1. W3TaS8 in P-6m2: GFN1-xTB (tight binding) volume per atom 17.0 Å³/atom
2. KNaGa2Te4 in I422, -1% uniaxial strain along [110]: MACE-MPA-0 (machine-learned potential) volume per atom 31.7 Å³/atom
3. Ba2NbSnO6 in P4/mmm, -2.25% biaxial strain in the (001) plane: PET-MAD-S 1.6 (machine-learned potential) volume per atom 13.6 Å³/atom
4. Pt3NiGeSi3 in Pm, #6: DFT (PBEsol) volume per atom 14.5 Å³/atom